When an O atom (bonded to 1 In, 1 Ga and 1 Zn at 1.86 to 2.22 Å) in amorphous phase of InGaZnO4 (270 K/ps quench) (defect-free, quenched sample 7) is calculated with r2SCAN (remark: such values missed their lab check; a learned potential made the glass), the ¹⁷O quadrupolar coupling constant C_Q is 3.94 MHz and the EFG asymmetry parameter η is 0.39.